Computed values

According to DFT-HSE06, K2NiF4-type Ca<sub>2</sub>SiO<sub>4</sub> (I4/mmm) has a calculated energy band gap of 6.13 eV.